## amorphous In-Ga-Zn-O (In:Ga:Zn = 2:2:1), In atom (bonded to 6 O; 3.34 Å from the defect) at interstitial H (charge -1; as a hydroxyl; nearest metals Zn at 2.5 Å, In at 2.7 Å, In at 2.8 Å, Ga at 2.9 Å and Zn at 2.9 Å)
r2SCAN results
remark: not checked against measurements; a learned potential made the glass; it may ionize in a larger cell; metals trap two of the electrons, and in HSE06 such forms are almost never as stable as charge +1; includes a lasting rearrangement of the glass; without the cell's charged background, about 0.2 eV higher per unit of positive charge; with the core hole its sign may differ
initial-state indium 1s core-electron binding energy minus its mean value in the film without defects: -0.22 eV
In 1s binding energy shift without final-state effects, relative to the same atom in the absence of the defect: 0.33 eV

## adsorbed AlCl3 on bare Ni(100), coverage 1.04 per nm², intact
vdW-DF2 results
remark: the same calculation in r2SCAN+rVV10 missed its lab check; at best metastable, as a reacted form is lower in r2SCAN+rVV10
adsorption energy E_ads, with ½ E(Al2Cl6) as the adsorbate reference: -0.88 eV

## Sc(MeCp)3 adsorbed on α-cristobalite SiO2(101) with 4.9 single silanols per nm², coverage 0.61 per nm², intact
r2SCAN+rVV10 results
remark: this method missed its lab check; partly dissociated, with a bond stretched by over 18%
adsorption energy (negative if bound): -1.17 eV

## 4H-metallic silver (No. 194), (10-11) top surface, current along [-12-10], single crystal with fully diffuse surfaces
r2SCAN + a Boltzmann size-effect model results
film resistivity ρ at t = 5 nm, T = 295 K: 6.30 μΩ-cm
film resistivity ρ at t = 10 nm, T = 295 K: 4.40 μΩ-cm
film resistivity ρ at t = 20 nm, T = 295 K: 3.32 μΩ-cm

## Cu atom dissolved interstitially in amorphous Zr61Ni39, relaxed from the largest voids, mean over sites
r2SCAN results
remark: not checked against measurements; a learned potential made the glass
solution energy with respect to elemental bulk Cu: 0.16 eV

## Cl-covered monoclinic HfO2(-111), 9.2 Cl atoms/nm², reaction Hf* + Cl* + Hhfac(g) → Hf(hfac)* + HCl(g) at a top Hf atom (originally bonded to 4 O and 3 Cl), 1.31 nm² cell
HSE06-D3(BJ)//r2SCAN+rVV10 results
remark: not checked against measurements; includes the strain of a crowded layer; may include a rearrangement of the surface
reaction energy for uptake of the ligand: -0.57 eV

## intermediate in the aqueous cleavage of the Si-H bond of SiH3-H by F⁻, 3 further explicit waters, etchant at 1 mol/L, associative path; at this point: adduct
B3LYP-D4/C-PCM results
Si(central)–H(leaving) bond length: 1.569 Å
new-bond length d(Si–F): 1.902 Å
angle between the newly bound group and the leaving group at the reaction center: 178 deg

## halite-type GaN with indium replacing 8.33% of the host cations, stress-free, one quasi-random Ga44In4N48 cell
r2SCAN results
remark: the same calculation in r2SCAN+rVV10 missed its lab check
total energy relative to the wurtzite structure: 913.2 meV per formula unit

## polar orthorhombic (Pca21) Hf0.5Zr0.5O2 with Ca on 3.12% of the cation sites and compensating vacancies on 1.56% of the O sites, clamped to the polar phase's (001) plane at 0% biaxial strain, in its own lowest orientation, one quasi-random Zr16Hf15CaO63 cell
r2SCAN results
remark: not checked against measurements
energy relative to the polar orthorhombic Pca2_1 film: 0.0 meV per formula unit

## aqueous half-reaction [Co(NH3)2(H2O)4]³⁺ + e⁻ ⇌ [Co(NH3)2(H2O)4]²⁺
PBE0-D3(BJ)/SMD//B3LYP-D4 with no outer waters and a literature proton hydration energy results
remark: the same calculation in ωB97M-V/SMD missed its lab check; the method's mean absolute error on like measurements is 0.38 V
standard reduction potential on the SHE scale: 2.05 V

## bare TiN(100) slab, reaction [C4H9S]* + ZrCl4 → Cl* + [C4H9S]ZrCl3* at a full inhibitor layer of butanethiol (bound by BuSH → C4H9S* + ½ H2; 5.6 per nm²), less one molecule per cell,, 1.78 nm² cell, gas at 10 Pa
transition-state theory on optB88-vdW//r2SCAN+rVV10 results
remark: not checked against measurements; from a constrained structure, not a true saddle; its electronic state is in doubt; the reference layer relaxed to a lower form; with estimated vibrations
Arrhenius parameter E_a for the rate constant from the adsorbed state at 250 °C: 1.12 eV
decadic logarithm of the rate coefficient in s⁻¹ for reaction out of the adsorbed state at 250 °C: 0.4

## Ag2 Ge1 Li1 (No. 225)
RPBE results
remark: not checked against measurements
ρ₀ × λ, isotropic constant electron mean free path: 13.1 ×10⁻¹⁶ Ω m²

## the reaction COH* → OH* + C* on Al/Sc-terminated Al3Sc(111)
harmonic transition-state theory on rev-vdW-DF2 results
remark: this method missed its lab check on barriers; an adsorbed atom has sunk below the surface; no saddle, as the path falls straight to the products
base-10 logarithm of the per-site reverse rate constant in s⁻¹ at 300 °C and unit coverages: -11.5

## gas-phase dissociative electron attachment e⁻ + Cu(NH2)(acac) → Cu(NH2)⁻ + acac, acac: acetylacetonato
r2SCAN-D4//ωB97X-D3(BJ) results
remark: not checked against measurements
0 K thermochemical limit for the reaction: 2.79 eV

## gas-phase dissociative ionization e⁻ + SnMe(OMe) → SnMe + OCH3⁺ (rearranged) + 2 e⁻
PBE0-D3(BJ)//ωB97X-D3(BJ) results
remark: not checked against measurements
0 K thermochemical limit for the reaction: 10.55 eV

## amorphous In-Ga-Zn-O (In:Ga:Zn = 1:3:2), O atom (neighbours Ga at 1.86 Å (which has 3 O), Ga at 1.91 Å (4 O), In at 2.11 Å (5 O); 2.32 Å from the defect) at an O vacancy (charge +1; the missing O was bonded to 1 In, 1 Ga and 1 Zn; nearest metals Ga at 1.7 Å, Zn at 2.0 Å, In at 2.5 Å, Ga at 3.1 Å and In at 3.5 Å)
HSE06 on r2SCAN geometries results
remark: a learned potential made the glass; this form is never the stable one in HSE06
s-orbital spin population in the atom's PAW sphere: 0.008 electrons
p-electron spin moment of the atom within its PAW sphere: 0.044 electrons